Simulation summary

indium sitting on aluminum or gallium sites where the AlN layer meets the underlying GaN(0001), sheet concentration of 2.85×10¹⁴ atoms/cm² by DFT (r2SCAN) -> dopant energy at the interface relative to that in bulk GaN -0.13 eV, dopant energy at the interface relative to that in bulk AlN 0.00 eV, energy change on moving the impurity from the interior of GaN to the interior of AlN -0.12 eV
interfacial Mo_Pt in PtSi(001)/Si(001), sheet concentration of 0.84×10¹⁴ atoms/cm² by DFT (r2SCAN) (remark: an idealized interface; this method failed its lab check) -> dopant energy at the interface relative to that in bulk PtSi 0.26 eV
molybdenum substitution for cobalt at the seven-fold CoSi$_{2}$(001)/Si(001) interface, sheet concentration of 0.84×10¹⁴ atoms/cm² by DFT (r2SCAN) (remark: another sort of site lies lower; the contact is strongly strained; an idealized interface; this method failed its lab check) -> dopant energy at the interface relative to that in bulk CoSi$_{2}$ -0.58 eV
TiSi(101)/Si(001) interface with Pt substituted for Ti, sheet concentration of 1.69×10¹⁴ atoms/cm² by DFT (r2SCAN) (remark: another sort of site lies lower; a lone dopant may differ; an idealized interface; this method failed its lab check) -> dopant energy at the interface relative to that in bulk TiSi -0.12 eV, Schottky barrier height change for electrons relative to the clean interface 0.00 eV
Be in place of Ge or Si at the interface of Si0.5Ge0.5 on Si(001), 1.69×10¹⁴ per cm² by DFT (r2SCAN) (remark: the alloy is an ordered stand-in) -> interfacial segregation energy (Si bulk reference) -0.54 eV, dopant energy at the interface relative to that in bulk Si$_{0.5}$Ge$_{0.5}$ 0.10 eV, partitioning energy (bulk Si$_{0.5}$Ge$_{0.5}$ minus bulk Si) -0.64 eV
carbon sitting on arsenic or phosphorus sites where the In$_{0.5}$Al$_{0.5}$As layer meets the underlying InP(001), sheet concentration of 1.43×10¹⁴ atoms/cm² by hybrid DFT (HSE06) -> dopant energy at the interface relative to that in bulk InP -0.31 eV, dopant energy at the interface relative to that in bulk In$_{0.5}$Al$_{0.5}$As 0.20 eV, energy change on moving the impurity from the interior of InP to the interior of In$_{0.5}$Al$_{0.5}$As -0.51 eV
interstitial sodium at the interface of germanium grown on (110)-oriented silicon, sheet concentration of 1.59×10¹⁴ atoms/cm² by hybrid DFT (HSE06) -> interfacial segregation energy (Si bulk reference) -0.35 eV, interfacial segregation energy (Ge bulk reference) 0.02 eV, E(impurity in Ge) − E(impurity in Si) -0.36 eV
Tl_Ge or Tl_Si at the interface between Si and the Si$_{0.75}$Ge$_{0.25}$(001) substrate, sheet concentration of 1.66×10¹⁴ atoms/cm² by DFT (r2SCAN) (remark: the alloy is an ordered stand-in) -> dopant energy at the interface relative to that in bulk Si$_{0.75}$Ge$_{0.25}$ -0.03 eV, interfacial segregation energy (Si bulk reference) -0.13 eV, energy to move the impurity from the Si$_{0.75}$Ge$_{0.25}$ interior to the silicon interior 0.10 eV
P_Ge substitutional impurity at the NiGe(101)∥Ge(111) interface, sheet concentration of 1.79×10¹⁴ atoms/cm² by DFT (r2SCAN) (remark: the reference site may not be converged; an idealized interface; this method failed its lab check) -> interfacial segregation energy (Ge bulk reference) -1.28 eV, dopant energy at the interface relative to that in bulk NiGe -0.10 eV, partitioning energy (bulk NiGe minus bulk Ge) -1.18 eV
cadmium sitting on aluminum or gallium sites where the Al$_{0.5}$Ga$_{0.5}$As layer meets the underlying GaAs(001), sheet concentration of 1.56×10¹⁴ atoms/cm² by hybrid DFT (HSE06) -> dopant energy at the interface relative to that in bulk GaAs 0.01 eV, dopant energy at the interface relative to that in bulk Al$_{0.5}$Ga$_{0.5}$As -0.04 eV, energy change on moving the impurity from the interior of GaAs to the interior of Al$_{0.5}$Ga$_{0.5}$As 0.05 eV
Se_Si substitutional impurity at the TiSi(101)∥Si(001) interface, sheet concentration of 0.84×10¹⁴ atoms/cm² by DFT (r2SCAN) (remark: a nearly equal site gives another shift; an idealized interface; this method failed its lab check) -> interfacial segregation energy (Si bulk reference) -1.57 eV, dopant energy at the interface relative to that in bulk TiSi -0.61 eV, Schottky barrier height change for electrons relative to the clean interface -0.04 eV
NiSi$_{2}$(111) contact to Si(111) in the type-B epitaxial orientation, with bismuth substituted for silicon at the interface, sheet concentration of 0.49×10¹⁴ atoms/cm² by DFT (r2SCAN) (remark: a nearly equal site gives another shift; an idealized interface; this method failed its lab check) -> interfacial segregation energy (Si bulk reference) -0.45 eV, dopant energy at the interface relative to that in bulk NiSi$_{2}$ -1.83 eV, Schottky barrier height change for electrons relative to the clean interface -0.14 eV